| Crystal | Symmetry | Case | Functional | Result | measured |
|---|---|---|---|---|---|
| ZrSiC₂ | P6₃mc | -2.25% [0001] uniaxial strain | r2SCAN meta-GGA | hole effective mass mh* harmonically averaged over directions 0.801 mₑ; strain energy 6.777 meV per atom; longitudinal stress in uniaxial tension (+) or compression (−) -7.187 GPa | - |
| zinc-blende GaAs | F-43m | - | PBE+D4 | hole effective mass mh* harmonically averaged over directions 0.059 mₑ | hole mass = 0.45 m_e (valence band mass) |
| Pb₂HfTiO₆ | Amm2 | - | LAK | hole effective mass mh* harmonically averaged over directions 0.581 mₑ | - |
| γ-GaSe | - | under biaxial strain of +2% in the (0001) plane | PBE+D3(BJ) | hole effective mass mh* harmonically averaged over directions 0.119 mₑ; strain energy 5.984 meV per atom; avg. in-plane stress (+ = tension) 2.007 GPa | GaSe (phase not stated): hole mass = 0.5 m_e (density-of-states, approximate value, p-type, Hall constant) |